- K4Ru2OCl10 [I4/mmm, #139], substitutional Ca on the K site (Ca_K) (12-fold site), 25% Ca doping: HSE06 hybrid DFT cell spin magnetic moment 1 μB, maximum local spin moment 1.055 μB
- Cu6TaVTe8 [P-4m2, #115], neutral Cu vacancy (Vac_Cu) (site 1 of 3), 32-site supercell, all Δμ = 0 relative to the elemental phases: DFT-LDA (remark: doubtful: it includes the strain energy of another functional's geometry) formation energy 1.06 eV